We ran r2SCAN+rVV10 on Fr2Pd3US6 (Fmmm) and found that its occupied S 3p band centre relative to the VBM is -3.28 eV.
When CaHoCuSe3 (Cmcm) is calculated with HSE06 hybrid DFT (remark: 4f levels left out), the calculated minimum direct band gap is 2.11 eV.
When Y3IrIn3Si2 (P-62m) is calculated with r2SCAN meta-GGA, the Y 4d orbital occupancy per atom is 2.1, the band center ε_4d − EF of occupied Y states is -2.73 eV, the Ir 5d orbital occupancy per atom is 8.1, the band center ε_5d − EF of occupied Ir states is -2.84 eV, the In 5s orbital occupancy per atom is 1.0 and the band center ε_5s − EF of occupied In states is -6.77 eV.
When MgSi (P21/m) is calculated with r2SCAN meta-GGA, the ε2^inter(0.5 eV) is 14, the ε2^inter(0.75 eV) is 13, the ε2^inter(1 eV) is 17, the ε2^inter(1.25 eV) is 18, the ε2^inter(1.5 eV) is 23 and the ε2^inter(2 eV) is 21.